crystal	case	theory	remark	solute segregation energy to the energetically preferred site from a substitutional site in bulk NiAl (negative if bound) [eV]
Sn replacing Ni at the coincidence interface of NiAl(110) with O-terminated α-quartz SiO2(0001)	one solute per 1.74 nm² of interface, lattice-matched at 15:8 surface cells with a 30° twist, mismatch strain of 2.9% and 0.8% taken up by SiO2	RPBE	not checked against measurements; an idealized interface, with no sites tried inside the SiO2; the partner has distorted	-3.96